Crystal, Space group, System, Theory, VBM depth below vacuum [eV]
aluminum sulfide (Al2S3), R32, (0001)-oriented surface, r2SCAN+rVV10, 5.31
(1 0 0)-oriented BeAl2SiO6 surface, P21/c, -, DFT-r2SCAN, 7.61